First-principles data

According to RPBE, the asymmetric Σ17 (1 -5 5)/(-7 -1 1) boundary between fluorite CoSi$_2$ grains misoriented by 61.9° with carbon in interstitial boundary sites (MLIP stability rank 2/107 (rank 1 most stable), solute coverage 0.99 atoms/nm²) (remark: not checked against measurements; may depend on the cell's size) has a segregation energy from its most stable site in bulk CoSi2 (negative if bound) of -0.74 eV.